Calculated properties

compound	symmetry	case	theory	remark	result
Cu2CdGeSeTe3	Cm	-	hybrid DFT (HSE06)	-	lattice parameter along the a axis 8.601 Å; b 8.647 Å; unit-cell edge length c 7.252 Å; mass per unit volume 5.864 g/cm^3; mean NN distance 2.525 Å; β (conventional cell) 125.6 deg
discandium carbide	P-3m1	Ag incorporated on the Sc sublattice (AgSc), 25% Ag doping	DFT (r2SCAN)	-	lattice parameter along the a axis 3.442 Å; unit-cell edge length c 5.047 Å; avg. dopant–NN distance (3 neighbors) 2.366 Å; relative change in volume per atom -4.308 %
RbCdCO3F	P-6c2, #188	potassium replacing rubidium, 1 of 6 replaced	DFT (r2SCAN)	-	lattice parameter along the a axis 5.205 Å; unit-cell edge length c 9.085 Å; avg. dopant–NN distance (9 neighbors) 2.894 Å; relative change in volume per atom -0.951 %
α-tin monoxide	-	Co incorporated on the Sn sublattice (CoSn), 1 in every 16 substituted	r²SCAN+rVV10	-	lattice parameter along the a axis 3.782 Å; unit-cell edge length c 4.740 Å; avg. dopant–NN distance (4 neighbors) 1.990 Å; relative change in volume per atom -0.981 %
Cu2Ge2Np	I4/mmm	Ag incorporated on the Cu sublattice (AgCu), 1 in every 10 substituted	DFT-PBEsol	-	lattice parameter along the a axis 4.014 Å; unit-cell edge length c 10.30 Å; avg. dopant–NN distance (4 neighbors) 2.520 Å; relative change in volume per atom 1.734 %
Cu2InNi	P4/mmm	-	DFT (r2SCAN)	-	lattice parameter along the a axis 3.707 Å; unit-cell edge length c 3.884 Å
alumina	Pbcn	P incorporated on the O sublattice (PO) (site 1 of 2), 1 in every 24 substituted	hybrid DFT (HSE06)	-	lattice parameter along the a axis 6.958 Å; b 4.881 Å; unit-cell edge length c 5.214 Å; avg. dopant–NN distance (4 neighbors) 2.203 Å; relative change in volume per atom 7.013 %
F2NiSSe5	P1	-	rev-vdW-DF2	doubtful	lattice parameter along the a axis 4.095 Å